Simulation summary

| Compound | Case | Functional | Remark | Result |
|---|---|---|---|---|
| thermal ALD of Co on Co(0001) from CoCl2, then H2O | doses: 10 Pa for 2 s then 100 Pa for 10 s, with 5 s purges | a mean-field microkinetic model on rev-vdW-DF2 (worse than guessing on published processes) | this model missed its lab check; growth may be false or begin too cold, as the functionals may put it too far downhill; may miss an oxide, with no Hubbard U; no growth of Co, with solid CoCl2 favoured; that may be false, as this functional puts deposition too far uphill; growth may be false, as a reactant would probably just condense | net Co atom uptake per ALD cycle at 200 °C 0.00 atoms/nm² |
| Co(Me-amd)2/SiH3Cl thermal ALD process for CoSi on the Co/Si-terminated CoSi(100) surface | doses: 10 Pa for 2 s then 100 Pa for 10 s, with 5 s purges, Me-amd: N,N'-dimethylacetamidinate | a mean-field microkinetic model on rev-vdW-DF2 (worse than guessing on published processes) | this model missed its lab check; growth from the precursor alone may be false; the precursor already loosens a ligand as it lands; the model has no sink for the precursor's carbon, so any that stays limits growth; by-products leave only because the model's crowding weakens their binding; unlimited, CVD-like growth from an endless supply of gas, off the film's composition, with solid C favoured; the amount may depend on the film's assumed reach | net Co atom uptake per ALD cycle at 200 °C 3700 atoms/nm²; net Si atom uptake per ALD cycle at 200 °C 7400 atoms/nm² |
| thermal ALD of CoSi2 on Si-terminated CoSi2(111) from Co(EtCp)2, then SiH3Cl | doses: 10 Pa for 2 s then 100 Pa for 10 s, with 5 s purges | a mean-field microkinetic model on rev-vdW-DF2 (worse than guessing on published processes) | this model missed its lab check; growth from the precursor alone may be false; the model has no sink for the precursor's carbon, so any that stays limits growth; no growth of CoSi2, with solid SiC favoured; that may be false, as this functional puts deposition too far uphill; not yet steady | net Co atom uptake per ALD cycle at 100 °C 0.00 atoms/nm²; net Si atom uptake per ALD cycle at 100 °C 0.00 atoms/nm² |